First-principles data

- ScBe₄B [#191]: DFT-r2SCAN formation enthalpy -0.2 eV/atom
- Li₃Sr₂Cl₇ [#12]: DFT-PBEsol formation enthalpy -2.2 eV/atom
- BiAlO₃ [#99]: DFT-PBEsol formation enthalpy -2.2 eV/atom
- HfSiS [#129]: DFT-PBEsol formation enthalpy -1.3 eV/atom